Q: What does r2SCAN give for polar orthorhombic (Pca21) Hf0.5Zr0.5O2 with Ce on 12.5% of the cation sites ((001) film at 0% biaxial strain, one quasi-random Hf14Zr14Ce4O64 cell, uniform polarization reversal with the polar and spacer layers swapping roles) (remark: not checked against measurements)?
A: The switching barrier is 42.0 meV per formula unit, the energy of the reversed state relative to the start, with the dopants left in place is 5.1 meV per formula unit and the spontaneous polarization (half the charge switched along c) is 46.0 μC/cm².